Simulation summary

crystal	symmetry	system	theory	remark	distance from the Nb atom to its nearest neighbour, P (charge -1) [Å]	displacement of the Nb atom from the lattice site (charge -1) [Å]
Ga3AlP4	P-43m	Nb on Al's site, an ordered alloy	DFT (r2SCAN)	this charge state isn't settled	2.43	0.00